First-principles data

bare Cu(111) versus amorphous HfO2 with 6.7 OH per nm², initial uptake of HfI4 with no inhibitor, precursor at 10 Pa | transition-state theory on optB88-vdW//r²SCAN+rVV10 (no better than guessing on published processes) (remark: r2SCAN+rVV10 missed its lab check on sticking probabilities; first steps on ideal surfaces, not a film's selectivity; one patch of a glass that a learned potential made; this approach missed its lab check on selectivity; uptake on Cu(111) may be too high; uptake on HfO2 may be too high) | log10 of the uptake selectivity for Cu(111) over HfO₂ (ratio of rates) at 150 °C: 0.0 | log10 of the uptake selectivity for Cu(111) over HfO₂ (ratio of rates) at 250 °C: 0.0 | log10 of the uptake selectivity for Cu(111) over HfO₂ (ratio of rates) at 350 °C: -0.8